First-principles data

## W2SnTeS3Se2, ultrathin sheet
r²SCAN results
avg. NN distance r_NN: 2.497 Å
thickness between the outermost atoms: 3.802 Å
length of lattice vector a: 3.321 Å
lattice parameter b: 19.02 Å
mean bond length at the S site for 3-fold coordination: 2.491 Å
mean bond length at the Te site for 3-fold coordination: 3.032 Å